First-principles data

Task: estimate the PBEsol result for Pd₂AuIn in #123.
Answer: density of states N(E) averaged over approximately E_F ± 0.2 eV 0.179 states/eV per atom, arithmetic mean of the Voigt and Reuss shear moduli 61.28 GPa, aggregate Young's modulus Y (VRH) 163.8 GPa, elastic stiffness c11 226.5 GPa, elastic stiffness c12 128.4 GPa and elastic stiffness c13 143.5 GPa

Q: What does r2SCAN give for CaSn₂Sb in #123 (-1.5% biaxial strain parallel to (001))?
A: The density of states N(E) averaged over approximately E_F ± 0.2 eV is 0.482 states/eV per atom and the average in-plane normal stress (+ tensile, − compressive) is -1.391 GPa.